First-principles data

r2SCAN run on La2RhIr3Si4 (space group P-4m2, tetragonal) finished: bulk modulus B = 170 GPa
r2SCAN run on Cr2IrB2 (space group Pnnm, orthorhombic) finished: bulk modulus B = 227 GPa
r2SCAN run on Cs2MgH4 (space group Pnma, orthorhombic) finished: bulk modulus B = 13 GPa
r2SCAN run on Zr2O3 (space group Pnma) finished: bulk modulus B = 227 GPa
r2SCAN run on Sr2ScPt4Al3 (space group P-4m2, tetragonal) finished: bulk modulus B = 97 GPa
r2SCAN+U run on melilite-type Ba2MnSi2O7 finished: bulk modulus B = 88 GPa
r2SCAN run on Sc2Pd2Zn (space group Immm, orthorhombic) finished: bulk modulus B = 114 GPa
r2SCAN run on AgTeO4 (space group Cccm, orthorhombic) finished: bulk modulus B = 84 GPa
r2SCAN run on CrCo2Ir (space group Cmcm, orthorhombic) finished: bulk modulus B = 191 GPa
r2SCAN+U run on Ca2ScWO6 (space group C2/m) finished: bulk modulus B = 168 GPa
r2SCAN run on LaCoGa6 (space group P4/mmm) finished: bulk modulus B = 92 GPa
r2SCAN run on ZrNi2Pt (space group Cmcm, orthorhombic) finished: bulk modulus B = 204 GPa